Simulation summary

Within DD-r²SCAN, Bi on Si's site next to C on Si's site in diamond cubic Si (Fd-3m) (in its lowest form at each charge) is found to have a relaxation volume ΔV_rel of the 0 charge state of -5.9 Å3, a slope of the defect formation energy versus biaxial strain in the (001) plane (tensile positive) for charge state 0 of 46 meV/%, a rate of change of the formation energy with uniaxial-stress tensile strain along [110], q = 0, lowest value over orientations of -21 meV/% and a strain derivative of the defect formation energy for uniaxial stress along [110] (tensile strain positive), charge state 0, maximum over defect orientations of 64 meV/%.